Computed values

Within PBEsol ΔSCF on r2SCAN+rVV10 geometries, a Br atom (in BrHOSb; bonded to Sb) of the adsorbed product of the step O-SbBr2* + H2O → O-SbBr(OH)* + HBr (earlier: SbBr3 binds at O-H and loses Br as HBr) on OH-terminated α-cristobalite SiO2(101) bearing 4.9 single Si–OH groups per square nanometer (0.61 nm⁻² coverage) (remark: its lab check passed, but had no case like this; the product may have lower forms; less sure, as electrons probably drifted into a level that the hole pulls down) is found to have a BE(Br 3d5/2) relative to E_vac of the surface prior to adsorption (single-line experimental calibration) of 75.73 eV.
A Br atom (bonded to 3 Co of the surface; one of 3 alike) of reacted SiBr4 (split into BrSi (on Co) and 3 × Br (on Co)) on clean (0001) surface of cobalt (1.19 nm⁻² coverage) was studied in RPBE ΔSCF on r2SCAN+rVV10 geometries (remark: its lab check passed, but had no case like this; other products may be lower), where its Br 3d5/2 BE (vs. E_F, one-point calibration to experiment) equals 69.01 eV.
A Br atom (bonded to Ti, and to Ti of the surface; one of 4 alike) of intact adsorbed TiBr4 on clean (100)-oriented TiN surface (0.86 nm⁻² coverage) was studied in RPBE ΔSCF on r2SCAN+rVV10 geometries (remark: its lab check passed, but had no case like this), where its Br 3d5/2 BE (vs. E_F, one-point calibration to experiment) equals 69.45 eV.
Within RPBE ΔSCF on r2SCAN+rVV10 geometries, a Br atom (bonded to Ti) of intact adsorbed TiBr4 on bare Ir(111) (coverage 0.98 per nm²) (remark: its lab check passed, but had no case like this) is found to have a Br 3d5/2 BE (vs. E_F, one-point calibration to experiment) of 68.20 eV.
Within HSE06 ΔSCF on r2SCAN+rVV10 geometries, a Br atom (in Br3Zr; bonded to Zr, and to Zr of the surface) of the adsorbed product of the step O-H* + ZrBr4 → O-ZrBr3* + HBr on monoclinic ZrO2(-111) hydroxylated to 4.5 bridged OH groups/nm² (0.75 nm⁻² coverage) (remark: its lab check passed, but had no case like this; the product may have lower forms) is found to have a BE(Br 3d5/2) relative to E_vac of the surface prior to adsorption (single-line experimental calibration) of 73.14 eV.
A Br atom (bonded to Si of the surface) of reacted HBr (split into Br (on Si) and H (on Ge)) on buckled-dimer Si0.5Ge0.5(100)p(2×2) surface without adsorbates (0.82 nm⁻² coverage) was studied in r2SCAN ΔSCF on r2SCAN+rVV10 geometries (remark: its lab check passed, but had no case like this; one random arrangement of the alloy; other products may be lower), where its BE(Br 3d5/2) relative to E_vac of the surface prior to adsorption (single-line experimental calibration) equals 74.05 eV.